K2Sr(OH)2Se·6H2O (space group P4mm) by r²SCAN+rVV10 -> formation enthalpy -1.3 eV per atom
Nb4CoSi (space group P4/mcc) by r²SCAN -> formation enthalpy -0.3 eV per atom
RbLiZnS2 (space group I-4m2) by r²SCAN+rVV10 -> formation enthalpy -1.3 eV per atom
tetragonal BiOBr by r²SCAN -> formation enthalpy -1.2 eV per atom; vs measured: formation enthalpy = -297 kJ/mol, or -1.03 eV/atom